Calculated properties

Crystal & Symmetry & Case & Method & Total energy per atom referenced to zero strain [meV per atom] & Uniaxial stress (tension positive) [GPa] \\
\hline
Al$_3$NP$_2$ & C222, orthorhombic & -1% uniaxial strain along [100] & MACE-MPA-0 (machine-learned potential) & 0.378 & -0.721 \\